Calculated properties

rev-vdW-DF2 predicts that CH3F adsorbed on the clean NiSi(010) surface, indexed in the Pnma setting with b shortest (coverage 0.89 per nm², intact) (remark: not checked against measurements; the thin slab distorts; the surface is metastable, as it has a lower form) has an energy of adsorption, negative when adsorption is favorable of -0.21 eV.
RPBE-D3//r2SCAN+rVV10 gives Ru(EtCp)2 adsorbed on amorphous Si3N4 with 4.3 NH2 and 4.3 NH per nm² (coverage 0.86 per nm², intact) (remark: not checked against measurements; one small patch, and a learned potential made the glass; the surface is metastable, as it has a lower form) an energy of adsorption, negative when adsorption is favorable of -0.97 eV.